Calculations on PdCuSn4 [P4/mmm] (on the lattice of PdAgSn4) with HSE06 yield an electronic density of states near the Fermi level (within about 0.2 eV) of 0.367 states/eV per atom, a GH of 12.46 GPa, an aggregate Young's modulus Y (VRH) of 34.65 GPa, a c11 of 59.22 GPa, a c12 of 49.76 GPa and a c13 of 45.29 GPa. With LDA, we obtain for rhombohedral Hf5CN4 [#166] a formation energy per atom of -2.00 eV/atom.